* fcc-Rh(111)/melt-quenched-W2C/fcc-Rh(111) stack with a barrier of about 10 Å, lowest-energy of 3 small models, layers bottom-up, close-packed directions parallel, leads aligned: r2SCAN (remark: a learned potential made the glass) areal Bader charge density of the bottom Rh -4.1 e/nm², Q_Bader/A of the W2C 7.0 e/nm², upper rhodium net Bader charge per unit area -2.9 e/nm²
* Rh(111) (fcc)/RuAl(110) (CsCl-type) contact, bottom-up layer order, 10:5 surface-cell ratio, up to 2.5% applied strain, close-packed rows parallel: r2SCAN (remark: an idealized interface) areal Bader charge density of the bottom Rh -4.6 e/nm², Bader net charge per unit area, upper RuAl 4.6 e/nm²